Calculated properties

When ordered Ga0.5Al0.5As0.5Sb0.5(010) in Pmm2 (film thickness 10.5 Å) is calculated with DFT (LDA) (remark: doubtful: it includes the strain energy of another functional's geometry), the γ_surf is 0.7 J/m2. When a Ga dopant on an In site in InSnSb2 in R-3m (substitution level 1/7) is calculated with PET-MAD-S 1.6 (machine-learned potential), the substitution energy is 0.3 eV. When the neutral Al vacancy (site 1 of 2) in IrCoNi2Al4 in I4mm (32-atom supercell) is calculated with BLYP, the density of states N(E) averaged over approximately EF ± 0.4 eV is 0.482 states/eV per atom. When Zr2Pd2InSb in I-42d is calculated with DFT (r2SCAN), the average volume per atom is 21 Å^3/atom. We ran PBEsol+D3(BJ) on the neutral Sb vacancy (site 4 of 4) in ordered AlP0.125As0.375Sb0.5 in Pm (32-atom cell, chemical potentials of the pure elements) (remark: doubtful: it includes the strain energy of another functional's geometry) and found that its defect formation enthalpy ΔHf is 3.2 eV. We ran PET-OMat-S+D3(BJ) (machine-learned potential) on a Zr dopant on a Bi site in tetradymite-type Bi2Te2Se (substitution level 1/14) and found that its substitution energy is -1.5 eV. When fluorite-type AuAl2 is calculated with hybrid DFT (HSE06), the density of states N(E) averaged over approximately EF ± 0.4 eV is 0.264 states/eV per atom. We ran BEEF-vdW on Ca substituting for Zr in rock-salt ZrC in Fm-3m (1 in 16) and found that its density of states N(E) averaged over approximately EF ± 0.4 eV is 0.249 states/eV per atom. When RbAgHgSe2 in C2/m is calculated with DFT (r2SCAN), the ΔHf is -0.6 eV per atom. When the (11-20) surface of Nb3VN4 in P3m1 (6.2 Å film) is calculated with HSE12+SOC, the theoretical band gap is 0.6 eV. We ran AM05 on CaAgCuSi2 in I-4m2 and found that its ΔHf is -0.4 eV per atom. We ran DFT (r2SCAN) on Co2Cu5(100) in Immm (film thickness 6.1 Å) and found that its work function φ is 4.4 eV.